First-principles data

TiIrMgAl in F-43m, on the lattice of TiIrZnAl | vdW-DF-cx | calculated minimum vertical band gap 1.406 eV
MgSc2HfO6 in No. 146 | DFT-r2SCAN | calculated minimum vertical band gap 5.176 eV
indium(II) oxide in No. 139 | rVV10 | calculated minimum vertical band gap 0.246 eV
Rb2AuCl in Fm-3m, on the lattice of Cs2AuCl | HSEsol | calculated minimum vertical band gap 3.878 eV